Simulation summary

DFT (PBEsol) predicts that the neutral Au vacancy (site 4 of 7) in Au12BiIn3 (space group Amm2, orthorhombic) (vs. pure elements, 32 atoms/cell) has an E_f of 0.34 eV.

DFT (r2SCAN) gives Al2As6BGa3 (space group P3m1, trigonal) a calculated largest gap near EF of 0.319 eV and a calculated highest occupied to lowest unoccupied eigenvalue gap of 0.319 eV.

DFT (r2SCAN) gives a H4N2Sr(001) slab (space group I41/amd, tetragonal) (5.5-Å-thick slab) a VBM depth below vacuum of 4.00 eV.

HISS gives a Ni3Si4(001) slab (space group C2/m, monoclinic) (13.5-Å-thick slab) a DOS within ~0.2 eV of EF of 0.220 states/eV per atom.

DFT (PBEsol) gives Hf2Se8VZr (space group P2/m, monoclinic) a DOS within ~0.4 eV of EF of 0.366 states/eV per atom, a spin polarisation in the vicinity of the Fermi level of 63.25 % and a maximum spin magnetic moment on a single atom of 1.703 μ_B.

hybrid DFT (HSE06) gives the neutral Si vacancy in α-cristobalite O2Si (space group P41212, tetragonal) (24-atom simulation cell) a calculated largest gap near EF of 3.606 eV, a calculated highest occupied to lowest unoccupied eigenvalue gap of 2.132 eV, a total spin moment ms of the cell of 4 μ_B and a maximum spin magnetic moment on a single atom of 0.798 μ_B. In experiments on undoped O2Si (amorphous, fused silica), the band gap is 8.9 eV.

hybrid DFT (HSE06) gives BiLuO3 (space group Pnma, orthorhombic) an a-axis lattice constant of 6.142 Å, a cell length b of 8.288 Å and a cell length c of 5.683 Å.

DFT (PBEsol) gives an AgAlS2(010) slab (space group Pna21, orthorhombic) (3.9-Å-thick slab) an electron affinity of 3.40 eV.

r2SCAN+SOC gives a Ta substitutional on Mo (site 3 of 3) in B2Mo5P (space group I4/mcm, tetragonal) (doped with 5% tantalum) a DOS within ~0.4 eV of EF of 0.598 states/eV per atom.

HSE06+D3 gives S4Se2Sn3 (space group R3, rhombohedral) a calculated minimum vertical band gap of 2.188 eV.

MACE-MPA-0 (machine-learned potential) predicts that Au substituting for Mg in SrMg2InGe (space group I4mm) (1 in 10) has a ΔE_sub of -0.35 eV.

BEEF-vdW gives CoCu4Hf4Ir3Sc4 (space group P-43m, cubic) a DOS within ~0.4 eV of EF of 0.714 states/eV per atom.

DFT (r2SCAN) predicts that the (11-20) surface of B4PAs2Sb (space group R3m) (3.4 Å film) has a mean NN distance of 1.952 Å, a separation of the film's two opposite outermost atomic planes of 2.534 Å and a smallest interatomic separation of 1.842 Å.

hybrid DFT (HSE06) predicts that a film with its surfaces parallel to the (100) planes of NiRuW2 (~8 Å thick ({110} of the parent tetragonal lattice), outermost Ni replaced by Co) has a WF of 4.68 eV.

GAM predicts that a Ba4F10Sn(101) slab (space group I4/m, tetragonal) (10.3-Å-thick slab) has an electron affinity of 0.77 eV.

rVV10 gives Nb2Se (space group P4/nmm, tetragonal) a DOS within ~0.4 eV of EF of 0.656 states/eV per atom.

HISS predicts that the (010) surface of Ag2CdGeSe3Te (space group Cm) (12.6 Å film) (remark: doubtful: it includes the strain energy of another functional's geometry) has a surface energy per unit area of 0.35 J m⁻².

DFT (r2SCAN) gives the neutral As vacancy (site 1 of 5) in As5B6Sb (space group Pm, monoclinic) (48-atom simulation cell) a total spin moment ms of the cell of 1 μ_B and a maximum spin magnetic moment on a single atom of 0.300 μ_B.

DFT (PBEsol) predicts that a neutral Ni antisite on the S site (next to 1 Co, 1 Cu and 2 Ni) in CoCuNiS4 (space group Imma, orthorhombic) (28-atom simulation cell) has a DOS within ~0.4 eV of EF of 0.444 states/eV per atom.

DFT (PBEsol) gives a neutral Mo-on-Ti antisite in TiMoSi (space group Pnma) (24-atom cell) a DOS within ~0.4 eV of EF of 0.596 states/eV per atom.

hybrid DFT (HSE06) predicts that a Br substitutional on N in BC4CuN4 (space group P-43m, cubic) (1 of 16 replaced) has a mean dopant–nearest-neighbour distance of 1.838 Å and a change in average atomic volume of 2.076 %.

BEEF-vdW gives an AgInSe3Zn(010) slab (space group Cm, monoclinic) (6.2-Å-thick slab) (remark: doubtful: it includes the strain energy of another functional's geometry) a surface energy per unit area of 0.33 J m⁻².

hybrid DFT (HSE06) gives In2O6SiSn (space group P31m, trigonal) a volume of 15.4 A^3/atom.

DFT (r2SCAN) gives a neutral Ca antisite on the Pd site in Ca2Pd6Sn (space group P-3, trigonal) (27-atom simulation cell) a DOS within ~0.4 eV of EF of 0.383 states/eV per atom.

PBEsol+U gives ClH2O2Tb (space group P21/m, monoclinic) (remark: not the ground state) a net magnetic moment μ of 1.00 μ_B/atom.

hybrid DFT (HSE06) gives La substituting for Zr (8-fold site) in Zr3GeO8 (space group I-42m) (1 in 12) (remark: doubtful: the run may have ended in a false, metastable or unconverged electronic or spin state) a ΔE_sub of 4.16 eV.

vdW-DF-cx gives a (10-10) film of Hf2Ni4ZnIn (about 7 Å thick) a WF of 4.12 eV.

DFT (r2SCAN) predicts that a Si4TiZr(100) slab (space group Pmma, orthorhombic) (3.6-Å-thick slab) has a mean NN distance of 2.522 Å, a separation of the film's two opposite outermost atomic planes of 2.582 Å and a smallest interatomic separation of 2.372 Å.

hybrid DFT (HSE06) gives an AuBiSn(110) slab (space group F-43m, cubic) (12.1-Å-thick slab) a calculated energy band gap of 0.00 eV.

DFT (PBEsol) predicts that CaGaZn3 (space group I4mm, tetragonal) has a K0 of 65 GPa.

DFT-LDA gives an Y substitutional on Ag in L12 AgPt3 (doped with 12.5% yttrium) a DOS within ~0.4 eV of EF of 0.914 states/eV per atom.

DFT (PBEsol) predicts that the neutral Zn vacancy (next to 3 S and 1 Te) in CdS2TeZn2 (space group P3m1, trigonal) (24-atom simulation cell) has a calculated largest gap near EF of 0.963 eV and a calculated highest occupied to lowest unoccupied eigenvalue gap of 0.000 eV.